Calculated properties

With transition-state theory on r²SCAN+rVV10 (no better than guessing on published processes), we obtain for the initial uptake of tricarbonyl(trimethylenemethane)ruthenium after the inhibitor methanethiol (100 Pa; a layer with a one-molecule gap in each cell wherever it stays) on bare TiN(100) versus amorphous SiO2 with 4.1 OH per nm² (precursor at 10 Pa) (remark: this method missed its lab check on sticking probabilities; first steps on ideal surfaces, not a film's selectivity; one patch of a glass that a learned potential made; the limits are for a further step that takes 1 s or no time; the reference surface relaxed to a lower form; the slab has a lower form; this approach missed its lab check on selectivity; uptake on TiN(100) is rough) a lower limit of log10 of the uptake rate on TiN(100) over that on SiO2 (250 °C) of -13.7, a lower limit of log10 of the uptake rate on TiN(100) over that on SiO2 (350 °C) of -11.6, a upper limit of log10 of the uptake rate on TiN(100) over that on SiO2 (250 °C) of -12.2 and a upper limit of log10 of the uptake rate on TiN(100) over that on SiO2 (350 °C) of -8.4.